DFT results

An ordered monolayer of the amine C10H6F17N (R-NH2 → RNH2*, R = 1H,1H,2H,2H-perfluorodecyl) on bare Mo(110) substrate (2.86 molecules/nm², 1 per cell) was studied in r2SCAN+rVV10 on rev-vdW-DF2 geometries (remark: not checked against measurements), where its reaction energy per molecule relative to the uncoated surface and gas-phase molecules (negative = favorable) equals -2.14 eV and its WF of the uncoated surface equals 4.76 eV.

the gas-phase reaction AlCp3 → AlCp2 + Cp was studied in r2SCAN-D4//PBE0-D3(BJ) (remark: not checked against measurements), where its bond strength as the dissociation enthalpy at T = 298 K equals 253.0 kJ/mol.

Within unimolecular rate theory on PBE0-D3(BJ), gaseous C6H6 (10 Pa in N$_2$ diluent (100 Pa)) (remark: the same calculation in ωB97M-V missed its lab check on main-group rates; faster routes may be missing) is found to have a common logarithm of the upper bound to the total one-step unimolecular thermal decomposition rate in s⁻¹ at 100 °C of -46.3, a common logarithm of the upper bound to the total one-step unimolecular thermal decomposition rate in s⁻¹ at 200 °C of -32.8, a common logarithm of the upper bound to the total one-step unimolecular thermal decomposition rate in s⁻¹ at 300 °C of -23.9 and a common logarithm of the upper bound to the total one-step unimolecular thermal decomposition rate in s⁻¹ at 400 °C of -17.7.

A nitrogen-for-oxygen substitution neighboring fluorine in an interstitial position (N$_\text{O}$–F$_\text{i}$) in c-In$_2$O$_3$ (charge -1, spin 1/2, about C1 symmetry, nucleus: O with 4 In at 2.17 to 2.21 Å, 2.8 Å from the atom with the most spin) was studied in hybrid DFT (HSE06) (remark: a lower, rearranged state exists), where its l = 1 component of the spin population in the atom's PAW sphere equals 0.031 electrons.

Tricarbonyl(trimethylenemethane)ruthenium adsorbed on a full inhibitor layer of butyltrihydroxysilane (bound by Si(nBu)(OH)3 + H* → SiC4H11O2* + H2O; 2.8 per nm²) on amorphous SiO$_2$ surface with an OH density of 4.1 nm⁻² (1.45 nm² supercell) was studied in r2SCAN+rVV10 (remark: one patch of a glass that a learned potential made; the slab has a lower form), where its shortest H···H distance between the molecule and an inhibitor equals 2.21 angstrom, its elevation of the precursor's Ru above the highest non-hydrogen atom of the undisturbed layer equals 0.1 angstrom and its net Bader charge of the adsorbed molecule equals 0.00 e.

Within r2SCAN+rVV10, single Ag atom on unsupported 1H-phase MoSe$_2$ monolayer with one Mo atom removed (at the relaxed adatom position) is found to have an Ag Bader charge of 0.35 e, a Hirshfeld moment on Ag of 0.26 Bohr magnetons, a total magnetisation of 3 Bohr magnetons, a minimum Ag–Se distance of 2.59 angstrom and a minimum Ag–Mo distance of 3.18 angstrom.

gaseous TeHPh (name: hydrido(phenyl)tellurium) was studied in CCSD(T)//ωB97X-D3(BJ) (remark: not checked against measurements; the ion is at best metastable), where its adiabatic electron affinity E$_{ea}$ equals -0.07 eV and its vertical detachment energy of the anion equals 0.56 eV.

Within rev-vdW-DF2//r2SCAN+rVV10, Si(CH3)3Cl/InP(110) (clean surface) (intact molecule, surface coverage 0.68 nm^-2) (remark: the same calculation in r2SCAN+rVV10 missed its lab check) is found to have an adsorption energy (negative if bound) of -0.57 eV.

Within vdW-DF2, TaCl5 adsorbed on bare W(110) (coverage 0.88 per nm², reacted: split into TaCl4 (on W) and Cl (on W), 1 Ta-Cl bond opened) (remark: the same calculation in r2SCAN+rVV10 missed its lab check; other products may be lower) is found to have an energy of reactive adsorption from the gas phase, negative for exothermic adsorption of -3.51 eV.

Al–I bond cleavage in Al(CH$_3$CH(CH$_3$)O)I2* to give Al(CH$_3$CH(CH$_3$)O)I* and I* on the Al-terminated γ-TiAl(110) surface was studied in rev-vdW-DF2, where its breaking Al-I bond distance at the TS equals 3.30 angstrom, its ν‡ (magnitude of the imaginary frequency, fixed slab) equals 24 cm^-1, its net QTAIM charge on the adsorbate in the transition state equals -1.32 e and its change in forward activation energy on including zero-point energy equals -0.01 eV.

gaseous B(OEt)2 (name: diethoxoboron) was studied in PBE0-D3(BJ)//ωB97X-D3(BJ) (remark: not checked against measurements), where its IE_v equals 7.86 eV, its adiabatic IP equals 5.77 eV, its VEA equals -0.16 eV, its adiabatic electron affinity E$_{ea}$ equals 0.34 eV and its vertical detachment energy of the anion equals 0.70 eV.

Within rev-vdW-DF2, the reaction Mo((CH3)3CN)* → Mo(CH3C(CH2)(CH3)N)* + H* on Si-terminated Mo5Si3(110) (remark: this method puts whole depositions too far uphill) is found to have a reaction energy at infinite separation of the adsorbed species of 0.05 eV.